Computed values

crystal & space group & system & method & result & experiment \\
\hline
GaAlPSb & Pmm2, orthorhombic & neutral Sb vacancy, 32-atom cell, from the pure elements & PBE & formation energy 2.02 eV & - \\
InGaS2 & R3m & - & PBE+D3(BJ) & lattice constant a 3.729 Å; lattice constant c 23.65 Å; density 4.348 g/cm³; mean distance to the nearest neighbour 2.445 Å; mean spacing of the layers 7.884 Å & - \\
zinc-blende GaP & F-43m & (110) surface, 3.8 Å film & HSE06 & theoretical smallest direct gap 2.838 eV & bulk GaP (F-43m): smallest direct gap 2.77 eV (E0 transition) \\
Cu$_{4}$TiS$_{4}$ (001) & I$\bar{4}$2m, tetragonal & 15.7 Å film & PBEsol & ionization potential 5.63 eV & - \\
BeZnS$_{2}$ & P3m1, trigonal & neutral Be-on-S antisite (next to 3 Be and 1 Zn), under -3% of biaxial strain in the (0001) plane, 36-atom cell & HSE06 & theoretical widest gap near the Fermi level 0.925 eV; theoretical gap between filled and empty levels 0.679 eV; net spin moment of the cell 2 μB; largest spin moment on one atom 0.413 μB & - \\
rock-salt HfC (001) & Fm$\bar{3}$m, cubic & 20.9 Å film & r2SCAN & work function 4.15 eV & HfC (Fm-3m): work function 3.4 eV \\
Ce$_{2}$O$_{3}$ (0001) & P$\bar{3}$m1, trigonal & 11.9 Å film & PBEsol & work function 2.62 eV & Ce2O3 (phase not stated): work function 3.21 eV (1700 K, effective work function, thermionic emission) \\
TiB & Pnma, orthorhombic & - & r2SCAN+rVV10 & density of states within about 0.4 eV of the Fermi level 0.486 states/eV per atom & - \\